DFT results

compound, symmetry, theory, K_0 [GPa]
C6H6Cl2KNO3S, "P21/c, no. 14", r2SCAN+rVV10, 16
Mg1 Sc1 Ti1, "P4/nmm, no. 129", r²SCAN, 57